Calculations on ruthenium at the coincidence-lattice interface of rhodium (111) with the (0001) face of β-phase Si₃N₄ (most stable site, one solute atom per 1.56 nm², matched at 25:3 surface cells, rotated by 30°, Si3N4 strained by 2% and 2%) with DFT-r2SCAN (remark: an idealized interface, with no sites tried inside the Si3N4) yield a shortest Ru-Rh distance from the solute of 2.62 Å, a Bader charge of the Ru solute of 0.26 e, a Hirshfeld magnetic moment of the Ru solute of 0.00 μB and a Voronoi volume of the Ru solute of 13.5 Å³. Calculations on ruthenium impurity at the CSL Σ5 (210)[001] symmetric tilt boundary in fcc rhodium (most stable site, one solute atom per 0.81 nm²) with DFT-r2SCAN yield a shortest Ru-Rh distance from the solute of 2.34 Å, a Bader charge of the Ru solute of 0.25 e, a Hirshfeld magnetic moment of the Ru solute of 0.00 μB and a Voronoi volume of the Ru solute of 13.9 Å³.